We ran r²SCAN on hydrogen interstitial (H_i) in a-InGaZnO4 quenched at a rate of 270 K/ps (q = -1, O–H group with O–Zn = 2.07 Å, O–In = 2.17, 2.29 Å, H···O = 1.74 Å to the next O) (remark: a learned potential made the glass; this method's wavenumbers just missed their lab check) and found that its ν_O-H (harmonic) is 3171 cm⁻¹, its O-H bond length is 0.991 Å and its QB(H) is 0.62 e.